Computed values

O-vacancy defect close to the Al<sub>2</sub>O<sub>3</sub> (amorphous)/SnO(001) heterointerface, 3-coordinated site (all Al) in amorphous Al<sub>2</sub>O<sub>3</sub>, 6.1 Å away from interface 2 / HISS (remark: one site in one model; a metastable level in HSE06; not converged with the cell's size; the same calculation in HSE06 missed its lab check) / transition level above valence band of SnO (+1/0): 0.19 eV